DFT results

crystal, symmetry, case, functional, result
ordered YCu4Al0.5Ga1.5, #115, -, PBEsol, 589 nm reflectivity 55.38 %; refractive index at a wavelength of 589 nm 3.445; refractive index at a wavelength of 193 nm 1.178; k (193 nm) 1.957
RbMgBO3, P213, "neutral Rb vacancy, 24-atom cell", PBEsol, 589 nm reflectivity 3.936 %; refractive index at a wavelength of 589 nm 1.494; k (589 nm) 0.024; refractive index at a wavelength of 193 nm 1.875; k (193 nm) 0.133